Calculated properties

Formula  Symmetry  Theory  Unscreened plasma energy of free electrons [eV]  Lowest plasmon [eV]  Sunlight absorbed by an opaque piece [%]  Daylight through a 10 nm film [%]  Mean interband ε2 from 800 to 2500 nm
TaNbVRu  F-43m  r²SCAN  5.06  10.88  36  12  48